Calculated properties

Calculations on a Mg-on-La substitution (MgLa) in orthorhombic InLaSrO4 (space group Pca2_1, No. 29) with r2SCAN with HSE06 band edges yield an emission linewidth at 300 K for electron capture by the 0 charge state of 0.68 eV.

Calculations on the Mg–Si complex (MgC–SiC) in cubic diamond (C) with DFT-r2SCAN yield a (+1/0) charge transition level above the VBM of -0.08 eV, a (0/−1) charge transition level above the VBM of 3.62 eV and a (−1/−2) charge transition level above the VBM of 4.28 eV.

With DFT-HSE06, we obtain for the monoclinic InZnAgTe3 (1 1 2) surface (space group Cm, No. 8) (outermost layer InZnAgTe3, subsurface InZnAgTe3, from the bulk band edges) an electron affinity χ of 4.05 eV.

Calculations on Cs vacancy hopping in CsCl-type CsCl (1- charge state) with CCSD(T) embedded in RPA+ (remark: not checked against measurements) yield an E_m (shortest jump, 4.14 Å) of 0.37 eV.

With RPA+ on r2SCAN's orbitals, we obtain for F vacancy hopping in rocksalt RbF (1+ charge state) an E_m (shortest jump, 3.99 Å) of 0.65 eV.

With r2SCAN with HSE06 band edges, we obtain for a vacant P site (VP) in monoclinic Al2GaP3 (space group Cc, No. 9) (site 4a at 0.37 0.42 0.13, in the growth that favours it most) (remark: further charges may be stable) a defect formation energy E^f for a mid-gap Fermi level of 3.00 eV.

With r2SCAN+rVV10, we obtain for the triclinic C5H10N7NaO2 (0 1 0) surface (space group P-1, No. 2) (outermost layer H, subsurface O) a surface energy per unit area of 0.33 J m-2.

With r2SCAN with HSE06 band edges, we obtain for a Ni-on-Zn substitution (NiZn) in cubic In2ZnS4 (in the growth that favours it most) a defect formation energy E^f for a mid-gap Fermi level of 0.44 eV.

Calculations on the trigonal Sr3Se2S (10-12) surface (space group P-3m1, No. 164) (outermost layer Sr3Se2S, subsurface Sr3Se2S) with r2SCAN+rVV10 yield a mean of the two principal surface stresses (tension positive) of 0.8 N/m.

Calculations on Si vacancy in ZrSiO4 (space group I41/amd) with DFT-HSE06 (remark: v_Si(0) can rearrange into a lower defect; the host may rearrange around v_Si(0); the host may rearrange around v_Si(-1); v_Si can rearrange into a lower defect) yield a (0/−1) charge transition level above the VBM of 2.27 eV and a (0/−1) charge transition level below the CBM of 4.18 eV.

Calculations on a vacant O site (VO) in trigonal InGeO3 (space group P-31m, No. 162) with r2SCAN with HSE06 band edges yield an emission linewidth at 300 K for electron capture by the +1 charge state of 0.54 eV.

Calculations on the hexagonal NiFeP (0001) surface (space group P-62m, No. 189) (outermost layer Fe3P, subsurface Ni3P2 and, on the other side, outermost layer Ni3P2, subsurface Fe3P) with DFT-r2SCAN yield an average surface energy of 1.69 J m-2 and a half the trace of the mean surface stress tensor (tensile positive) of 1.0 N/m.

Calculations on the monoclinic Rh3Ca2O8 (1 1 0) surface (space group C2/m, No. 12) (outermost layer O, subsurface O and Ca, from the bulk band edges) with DFT-HSE06 yield an electron affinity χ of 4.51 eV.

Calculations on the monoclinic ordered Ba0.5Sr0.25Ca0.25Se (2 0 -1) surface (space group P2/m, No. 10) (outermost layer a half layer of Ba, subsurface Se) with r2SCAN+rVV10 yield a surface energy per unit area of 0.78 J m-2.

Calculations on a Mg-on-Tl substitution (MgTl) in rhombohedral TlKO2 (space group R-3m, No. 166) with r2SCAN with HSE06 band edges (remark: further charges may be stable) yield a (0/−1) charge transition level above the VBM of 0.87 eV and a (0/−1) charge transition level below the CBM of 1.21 eV.

With DFT-HSE06, we obtain for the Hf–N complex (HfAl–NO) in alpha-Al2O3 (remark: Hf_Al–N_O(+4) may not be converged; N_O(+4) may not be converged) a pair binding energy (positive if bound) for Fermi energy at the valence band edge of -1.46 eV.

With DFT-r2SCAN, we obtain for the (10-10) surface of La9In3C2 (space group P-3m1) (ending in LaIn over 2 La) a workfunction of 3.09 eV.

Calculations on S vacancy in CsCuS4 (space group P212121) (site 4a at 0.18 0.9 0.1, in the growth that favours it most) with r2SCAN+rVV10 with HSE06 band edges (remark: further charges may be stable) yield a formation energy in the 0 charge state with the Fermi level at the valence band maximum of 0.81 eV, a formation energy in the -1 charge state with the Fermi level at the valence band maximum of 2.57 eV and a formation energy in the -2 charge state with the Fermi level at the valence band maximum of 4.69 eV.

Calculations on the monoclinic Na2PdN4O12 (0 1 0) surface (space group P2_1/c, No. 14) (outermost layer a half layer of O, subsurface N, 2 O, a half layer of O, O, N, Na, O, Pd, O, Na, N, O, 2 O, 2 O, N, N, 2 O, 2 O and O) with DFT-r2SCAN yield a vertical relaxation of surface oxygen (negative towards the centre of the slab) of -0.10 angstrom.

With DFT-r2SCAN, we obtain for the tetragonal Ir3Y5 (0 0 1) surface (space group P4/ncc, No. 130) (outermost layer Ir, subsurface 4 Y and 4 Ir) a workfunction of 3.43 eV.

Calculations on Li on the Nb site (LiNb) in ilmenite NbLiO3 with DFT-HSE06 yield a (−1/−4) charge transition level above the VBM of 2.34 eV and a (−1/−4) charge transition level below the CBM of 3.16 eV.

With DFT-HSE06, we obtain for the Al self-interstitial (Al_i) in olivine-type Al2MgS4 a (+3/+1) charge transition level above the VBM of 2.23 eV and a (+3/+1) charge transition level below the CBM of 1.84 eV.

Calculations on a Si-on-Al substitution (SiAl) in rhombohedral AlCdAsSe (space group R3m, No. 160) with r2SCAN+rVV10 with HSE06 band edges yield a (+1/0) charge transition level above the VBM of 1.99 eV and a (+1/0) charge transition level below the CBM of 0.02 eV.

Calculations on the (110) surface of CdSc2Se4 (space group Fd-3m) (ending in half a plane of Sc over Se) with r2SCAN+rVV10 yield a vertical relaxation of surface scandium (negative towards the centre of the slab) of -0.26 angstrom.

Calculations on an Al-on-Zr substitution (AlZr) in trigonal ZrCs2F6 (space group P-3m1, No. 164) with r2SCAN with HSE06 band edges (remark: further charges may be stable) yield a ZPL energy for electron capture by the 0 charge state of 5.32 eV, a relaxation energy E_rel (electron capture, initial charge 0) of 2.52 eV, a mean phonon energy of the q → q − 1 electron-capture transition with q = 0 of 56 meV, a lower bound on the Huang–Rhys factor S for electron capture in charge state 0 of 45.4, a classical barrier for nonradiative electron capture in the 0 charge state of 0.78 eV and a luminescence band maximum for radiative capture of an electron by the defect with charge 0 of 2.80 eV.

With DFT-r2SCAN, we obtain for the (11-1) surface of Cu2Al2TeS3 (space group C2) (ending in Al over 2 S, from the bulk band edges) an electron affinity χ of 3.59 eV.

Calculations on O vacancy in Hf3ZrO8 (space group P1) (site 1a at 0.34 0.64 0.6) with r2SCAN with HSE06 band edges (remark: further charges may be stable) yield a zero-phonon line energy E_ZPL for capture of a hole by the defect with charge +1 of 3.52 eV, a lattice relaxation energy for hole capture by the +1 charge state of 1.04 eV, an avg. phonon energy (h⁺ capture at q = +1) of 51 meV, a lower bound on the Huang–Rhys factor S for hole capture in charge state +1 of 20.6, a classical energy barrier for hole capture by multiphonon emission at charge +1 of 1.47 eV and an E_em (radiative h⁺ capture, initial charge +1) of 2.48 eV.

With DFT-r2SCAN, we obtain for the orthorhombic Al4Mg2Si5O18 (1 1 0) surface (space group Cccm, No. 66) (outermost layer a half layer of Al2Si2, subsurface 4 O) a filled surface-state position with respect to the VB maximum of 1.22 eV, an unoccupied surface-state depth (E_c − E_ss) of 0.55 eV and a mean of the two principal surface stresses (tension positive) of 1.7 N/m.

Calculations on a random solid solution of Mg0.35Zn0.65WO4 (space group P2/c, No. 13) with DFT-r2SCAN yield an atomic volume of 10.9 Å³ per atom.

Calculations on Ca on the Na site (CaNa) in triclinic NaCa2Si3O9H (space group P-1, No. 2) (in the growth that favours it most) with r2SCAN with HSE06 band edges yield a formation energy in the +1 charge state with the Fermi level at the valence band maximum of -2.50 eV.

With DFT-r2SCAN, we obtain for the (001) surface of Sr2SiO4 (space group Fddd) (ending in 2 O over Sr2Si) a surface energy per unit area of 0.81 J m-2.

Calculations on the (101) surface of AgCu2PS4 (space group I-42m) (ending in half a plane of Ag over S) with DFT-r2SCAN yield an average surface energy of 0.37 J m-2 and a half the trace of the mean surface stress tensor (tensile positive) of -0.5 N/m.